{"compound": "the reaction Ru(CH2CHCH2)2(cod)* → Ru(CH2CHCH2)(CH2CHCH)(cod)* + H* on Ru(0001) precovered with 7.5 CO per nm²", "system": "1.59 nm² cell, cod: 1,5-cyclooctadiene", "method": "harmonic transition-state theory on RPBE//rev-vdW-DF2", "remark": "any barrier to entering the layer is left out; may be too fast, as any rise to the separated fragments isn't counted", "log10 of the reaction probability per collision from the gas (300 °C, if the layer doesn't block it)": -24.7}
{"compound": "the reaction Ir(acac)3* → Ir(CH3C(O)CC(CH3)O)(acac)2* + H* on Ir(211) precovered with 5.5 O per nm²", "system": "1.82 nm² cell, acac: acetylacetonate", "method": "harmonic transition-state theory on optB88-vdW//rev-vdW-DF2", "remark": "the same calculation in rev-vdW-DF2 missed its lab check on clean surfaces' barriers; the layer rearranges into a higher form than its reference, and a lower one may exist; the search may have missed a lower arrangement of the layer; any barrier to entering the layer is left out; may be too fast, as any rise to the separated fragments isn't counted", "log10 of the reaction probability per collision from the gas (300 °C, if the layer doesn't block it)": 0.0}
{"compound": "the reaction Ni(CH2CHCH2)2* → Ni(CH2CHCH2)(CH2CCH2)* + H* on Si-terminated NiSi2(111) precovered with 15.6 Ni per nm²", "system": "1.15 nm² cell", "method": "harmonic transition-state theory on RPBE//rev-vdW-DF2", "remark": "may be too fast, as any rise to the separated fragments isn't counted", "log10 of the reaction probability per collision from the gas (300 °C)": -6.8}
{"compound": "reaction Rh(C2H4)2(acac)* → Rh(C2H4)(acac)* + C2H4* on Rh(211) precovered with 7.3 CO per nm²", "system": "1.78 nm² cell, acac: acetylacetonate", "method": "harmonic transition-state theory on RPBE//rev-vdW-DF2", "remark": "the barrier may be far too high, as the path may not begin at the reactant's lowest pose; a lower path may have been missed; DFT didn't follow the whole path; may be too fast, as any rise to the separated fragments isn't counted", "log10 of the reaction probability per collision from the gas (300 °C, if the layer doesn't block it)": -43.0}
{"compound": "the reaction CO* → C* + O* on Mo(110) precovered with 6.2 I per nm²", "system": "1.12 nm² cell", "method": "harmonic transition-state theory on rev-vdW-DF2", "remark": "this method missed its lab check on clean surfaces' barriers; the barrier may be too high, as the path starts above the reactants' lowest state; any barrier to entering the layer is left out", "log10 of the reaction probability per collision from the gas (300 °C, if the layer doesn't block it)": -0.1}
{"compound": "the reaction Ni(iPr-amd)2* → Ni(CH3CH(CH3)NC(CH3)NC(CH3)CH3)(iPr-amd)* + H* on Al/Ni-terminated NiAl(110) precovered with 0.6 iPr-amd per nm²", "system": "1.64 nm² cell, iPr-amd: N,N'-diisopropylacetamidinate", "method": "harmonic transition-state theory on optB88-vdW//rev-vdW-DF2", "remark": "the same calculation in rev-vdW-DF2 missed its lab check on clean surfaces' barriers; any barrier to entering the layer is left out; may be too fast, as any rise to the separated fragments isn't counted", "log10 of the reaction probability per collision from the gas (300 °C, if the layer doesn't block it)": -2.2}
{"compound": "reaction Ni(CH2CHCH2)(Cp)* → Ni(cyclo[CCHCHCHCH])(CH2CHCH2)* + H* on Ni/Si-terminated NiSi(111) precovered with 7.8 Ni per nm²", "system": "1.16 nm² cell", "method": "harmonic transition-state theory on rev-vdW-DF2", "remark": "this method missed its lab check on clean surfaces' barriers; may be too fast, as any rise to the separated fragments isn't counted", "log10 of the reaction probability per collision from the gas (300 °C)": 0.0}
{"compound": "dissociation of Al(CH3)2Cl* into Al(CH3)Cl* and CH3* on the Al-terminated RuAl(100) slab precovered by CH3 at 6.5 per nm²", "system": "1.07 nm² cell", "method": "harmonic transition-state theory on RPBE//rev-vdW-DF2", "remark": "the saddle has no imaginary mode on a rigid slab; the layer rearranges into a higher form than its reference, and a lower one may exist; may be too fast, as any rise to the separated fragments isn't counted", "log10 of the reaction probability per collision from the gas (300 °C, if the layer doesn't block it)": -32.9}